Simulation summary

Q: What does r²SCAN give for La4Pt3 intermetallic (R-3c)?
A: The mean Bader charge (La) is 1.40 e and the mean Bader charge (Pt) is -1.86 e.

Q: What does r²SCAN give for Zr2C (P-3m1)?
A: The plasma frequency is 2.80 eV, the rms Fermi velocity is 3.31 ×10⁵ m/s, the resistivity times mean free path is 22.7 ×10⁻¹⁶ Ω m², the lowest plasma frequency is 1.96 eV, the highest plasma frequency is 3.14 eV and the resistivity times mean free path along best axis is 19.8 ×10⁻¹⁶ Ω m².

Task: estimate the r²SCAN result for YNi2In3 (P6/mmm).
Answer: absorption of a small sphere in water (400 to 700 nm) 16 μm²/μm³ and absorption of a small sphere in water (700 to 1350 nm) 9.1 μm²/μm³

Task: estimate the r2SCAN+rVV10 result for nitronium nitrate (N2O5) (P63/mmc).
Answer: formation energy -0.18 eV/atom
When it is measured, the formation enthalpy is -43.1 kJ/mol, or -0.0638 eV/atom (solid, 298 K).